DFT results

Crystal	Symmetry	System	Method	Remark	Result	experiment
AuCuGa2O4	P-6m2	-	PBEsol	doubtful: the gap is so narrow that the bands may be inverted	electron effective mass m* 0.43 m₀	-
zinc-blende SiGe	-	-	PBE0	-	calculated lowest direct bandgap 3.423 eV	-
NbN	Fm-3m	-	PBEsol+SOC	-	electronic density of states near the Fermi level (within about 0.2 eV) 0.457 states/eV per atom; average band velocity magnitude at EF 8.462 10⁵ m/s	-
InGaAl4N6	P3m1	+1.5% biaxial strain in the (0001) plane	PET-OMat-S (machine-learned potential)	-	ΔE vs. the undeformed cell 6.103 meV/atom; half-trace of the in-plane stress tensor (compression negative) 5.411 GPa	-
HfTiTa2Si8	Pm	-2.4% biaxial strain in the (001) plane	PET-OMAD-S (machine-learned potential)	-	ΔE vs. the undeformed cell 16.76 meV/atom; half-trace of the in-plane stress tensor (compression negative) -7.783 GPa	-
KCrSe2	R-3m	+1.5% biaxial strain in the (0001) plane	PW91	-	max. atomic spin moment ms 3.144 μ_B	-
MgCoTe2	P-4m2	-	HSE06	not the ground state; doubtful	max. atomic spin moment ms 2.440 μ_B	-
Sn4S7Se	P3m1	-1.2% biaxial strain in the (0001) plane	PBE+D3(BJ)	-	calculated lowest direct bandgap 1.233 eV	-
YGaN2	P3m1	-2.4% biaxial strain in the (0001) plane	PBEsol	-	lowest optical-branch frequency at the BZ center (negative for an imaginary mode) 109.1 1/cm; average high-frequency dielectric constant 7.187	-
La2PtSiO6	P4/mmm	-	LAK	-	calculated band gap 0.0 eV	-
InGa2AlSb4	R3m	+1% biaxial strain in the (11-20) plane	PBE+D3	-	calculated band gap 0.0 eV	-
TiMoC2	R-3m	-	SevenNet-l3i5 (machine-learned potential)	-	formation energy -0.5 eV per atom	-
MnFePt2	P4/mmm	on the lattice of MnFeNi2	PBE	-	electronic density of states near the Fermi level (within about 0.2 eV) 1.125 states/eV per atom; average band velocity magnitude at EF 3.121 10⁵ m/s; spin polarization near the Fermi level 32.85 %; max. atomic spin moment ms 2.512 μ_B	-
InGaS2	-	sheet	HSE06@PBE	doubtful	ionization potential 6.7 eV	-
stishovite (SiO2)	P42/mnm	-1.5% uniaxial strain along [100]	PBE+D2	-	average high-frequency dielectric constant 3.445	unstrained SiO2 (amorphous): electronic permittivity = 2.098 (extrapolated from visible refractive index, refractive index dispersion)
SnSiGe2	Cm	+2% uniaxial strain along [100]	LDA	-	ΔE vs. the undeformed cell 3.409 meV/atom; uniaxial stress (+ tensile, − compressive) 2.325 GPa	-